1. MgMoO4 (space group I4132), temperature: 500: r²SCAN+U four-phonon contribution to the total scattering rate of heat-carrying phonons at 500 K (BTE, r2SCAN+U) 9.8 %
2. Ba₃CdCo₂O₆ (space group C2), temperature: 500, grain: 50: r²SCAN+U four-phonon contribution to the total scattering rate of heat-carrying phonons at 500 K (BTE, r2SCAN+U) 23.0 %, phonon mean free path at 50% cumulative lattice thermal conductivity at 500 K (BTE, r2SCAN+U) 10.2 nm